tetragonal Sc$_5$FeZn$_4$ (P4/mmm), (1 1 0) surface, 6.8 Å thick
functional: r²SCAN
net moment: 0.00 μB/atom

triclinic Co$_5$Ni$_7$B$_4$ (P1)
functional: HISS
net moment: 0.82 μB/atom

Mn2FeRuNi2Ga2 (#115)
functional: HISS
net moment: 1.53 μB/atom

tetragonal Ba$_2$VS$_4$ (I4/mmm)
functional: GGA-PBEsol
net moment: 0.11 μB/atom

tetragonal Sc$_2$ZrCo$_3$ (P4/mmm), (1 0 1) surface, 11.8 Å thick
functional: HSEsol
net moment: 0.27 μB/atom

Fe2Co2Ge (R-3m), (0001) surface, 4.1 Å film
functional: DFT-LDA
net moment: 1.59 μB/atom

monoclinic Fe$_5$Co$_3$B$_8$ (Cm)
functional: r²SCAN
remark: doubtful
net moment: 0.38 μB/atom

YCuMnTe3 (Cmcm), sheet, 2 layers
functional: DFT-LDA
net moment: 0.80 μB/atom

Rh$_3$Pt$_7$, (100)-oriented film, parent-cubic {110} orientation, thickness of about 14 Å, with replacement of the outermost platinum by ruthenium
functional: r²SCAN
net moment: 0.55 μB/atom

monoclinic Na$_3$SbCo$_2$O$_6$ (C2/m), (0 1 0) surface, 13.6 Å thick
functional: HISS
net moment: 0.50 μB/atom

orthorhombic InMnF$_3$ (Ama2), (0 1 0) surface, 13.5 Å thick
functional: GGA-PBEsol
remark: not the ground state
net moment: 1.00 μB/atom

monoclinic MnPSe$_4$ (C2/m)
functional: HSE12s
net moment: 0.45 μB/atom

Ba3CaRu4O12 (Amm2)
functional: r²SCAN
remark: doubtful
net moment: 0.40 μB/atom

triclinic CoSb$_2$O$_3$Br$_2$ (P$\bar{1}$), two-dimensional (2D) nanosheet, 1 monolayer
functional: r2SCAN+rVV10
remark: not the ground state
net moment: 0.38 μB/atom

FePt$_4$Pd, (101)-oriented film, ~11 Å thick, outermost Pt replaced by Co
functional: GGA-PBEsol
net moment: 1.03 μB/atom

monoclinic FePt$_2$Ni$_8$ (C2/m), (1 0 0) surface, 18.5 Å thick
functional: HISS
remark: doubtful: the cells may be in different spin or electronic states, so their differences needn't come from the stated change
net moment: 0.98 μB/atom

tetragonal Hf$_2$VZn (P4/mmm), (1 1 0) surface, 20.8 Å thick
functional: HSE
net moment: 0.63 μB/atom

tetragonal Rh$_4$Co (I4/m)
functional: EV93
net moment: 0.53 μB/atom

dicalcium manganate, (010)-oriented film, slab thickness of about 14 Å, indexed in the ordered cell, Ca atoms nearest the surface replaced with Mg
functional: HSEsol
net moment: 0.43 μB/atom

tetragonal ScCo$_2$Sn (P4/mmm)
functional: AM05
net moment: 0.21 μB/atom
measured: ScCo2Sn (Fm-3m): saturation moment per atom 0.255 μB (at 4.2 or 5 K)

tetragonal NbVCo$_2$ (P4/mmm), (1 1 0) surface, 7.8 Å thick
functional: N12
net moment: 0.00 μB/atom

monoclinic Ta$_2$CrFe$_2$Ru (C2/m)
functional: DFT-LDA
net moment: 0.14 μB/atom

Mn4CuS8 (F-43m)
functional: r²SCAN
remark: not the ground state
net moment: 1.00 μB/atom

monoclinic FeCr$_2$Se$_4$ (C2/m), (0 1 0) surface, 3.6 Å thick
functional: r²SCAN
net moment: 1.43 μB/atom